Simulation summary

Task: estimate the r2SCAN+rVV10 result for an O adatom on W(100) (remark: not checked against measurements; the program warned about an electronic state; the slab's magnetism may be an artefact).
Answer: adatom adsorption energy E_ads (gas-phase atom as zero, negative if bound) -7.310 eV

Task: estimate the DFT (PBEsol) result for an isolated W adatom on strained Rh(111) (in-plane ε_xx = ε_yy = −1.5%) (remark: the same calculation in r2SCAN+rVV10 missed its lab check on metal adatoms).
Answer: adatom adsorption energy E_ads (gas-phase atom as zero, negative if bound) -7.080 eV

Task: estimate the RPBE result for a single adsorbed aluminum atom on (100)-oriented copper strained 3% in biaxial tension (remark: the same calculation in r2SCAN+rVV10 missed its lab check on metal adatoms).
Answer: adatom adsorption energy E_ads (gas-phase atom as zero, negative if bound) -3.071 eV